compound, symmetry, case, functional, result, measured
ZrS2Br2, "P-1, #2", -, HSE06+D3, formation energy -1.3 eV atom⁻¹, -
Zn2ThGe4O12, "R-3, #148", -, r²SCAN, net magnetization 0.0 μB per atom, -
"GaAs with 40% AlAs, doped with 10^19.5 cm⁻³ Be and 10^19.45 cm⁻³ Te, grown at 900 °C with anion share 0.7", -, -, our DFT code (r2SCAN), log10 of the solubility limit in cm⁻³ 20.52; supersaturation Δμ -0.259 eV, -
CaNi4Cu2, P42/mnm, -, r²SCAN, net magnetization 0.2 μB per atom, -
Tl3SbO3, "P2_1/c, #14", -, DD-r2SCANH with spin-orbit coupling, calculated VBM–CBM gap 2.7 eV, -
−1%-strained surface terminated by HS–Si–NH–Si(O)–PH2 dimers, -, -, "Quantum ESPRESSO (PBE, equivalent core)", left-atom Si 2p BE shift 1.20 eV; Si 2p XPS shift of the right-hand atom 1.48 eV, -
CrB-type VB, "Cmcm, #63", (010) face, r²SCAN, electron work function 3.8 eV, -
BeNiF6, P-1, -, HSE, calculated VBM–CBM gap 2.4 eV, -
La2MgNiO6, "R-3, #148", -, r2SCAN+U, density 6.65 g/cm³; formation energy ΔE_cp relative to the most competing phases -9 meV per atom, -
ScZr2W6, "P-3m1, #164", -, GGA-PBE, formation energy -0.1 eV atom⁻¹, -
RaAuBi, "P6_3/mmc, #194", (10-12) face, r2SCAN+rVV10, surface energy γ 0.7 J/m², -
Tl5P3O10, "C2, #5", -, r2SCAN+rVV10, density 6.56 g/cm³; formation energy ΔE_cp relative to the most competing phases 26 meV per atom; atomization energy per atom 4.67 eV atom⁻¹, -
Ir4ZnB3, "Pmmm, #47", -, r²SCAN, mean atomic volume 12 Å³/atom, -
K2BeH4, "P2_1/m, #11", -, r2SCAN+rVV10, formation energy -0.4 eV atom⁻¹, -
"GaAs, doped with 10^19.25 cm⁻³ Be, grown at 550 °C with anion share 0.52 and 10^−1 bar of hydrogen, annealed at 550 °C", -, -, VASP (PBEsol with hybrid band edges), decimal logarithm of the hole number density per cubic centimetre 19.25; acceptor level measured from the valence-band edge 0.0202 eV; supersaturation Δμ -0.0671 eV, -
chalcopyrite CuAlSe2, -, -, HSE, calculated VBM–CBM gap 2.3 eV, band gap 2.7 eV
K3TeCl, Pnma, -, HSE, calculated lowest direct bandgap 2.84 eV, -
LuAu4, "I4/m, #87", -, r2SCAN+rVV10, density 17.56 g/cm³; formation energy ΔE_cp relative to the most competing phases -30 meV per atom; atomization energy per atom 4.59 eV atom⁻¹; density of states at the Fermi level 0.26 per eV per atom, -
Ba2Ge2H, "Pmmn, #59", (001) face, r2SCAN+rVV10, electron work function 2.1 eV, -
InOI, Pmmn, (001) surface, r2SCAN+rVV10, ionisation energy 6.1 eV, -
TbZrNi2Sb2, "R3m, #160", -, r²SCAN, mean atomic volume 20 Å³/atom, -
SrCaZnF6, "Cmcm, #63", -, r²SCAN, calculated VBM–CBM gap 5.1 eV, -
"GaAs: GaAs with 1 Te added and 3 As removed, in charge state −1, structure d52287", -, -, our DFT code (PBEsol), energy relative to the starting structure -0.52 eV, -
Ba2Pt, R-3m, (0001) surface, GGA-PBE, surface energy γ 0.2 J/m², -